Simulation summary

a-InGaZnO₄ (low density, 4.75 g/cc), Ga atom (bonded to 4 O; 2.12 Å from the defect) at an O vacancy (charge +2; the missing O was bonded to 2 In, 1 Ga and 1 Zn; nearest metals Ga at 2.1 Å, In at 2.2 Å, In at 2.7 Å, Zn at 2.9 Å and Ga at 3.1 Å); LAK on r2SCAN geometries (remark: such values missed their lab check; a learned potential made the glass; includes a lasting rearrangement of the glass); gallium-71 quadrupolar coupling C_Q: 17.6 MHz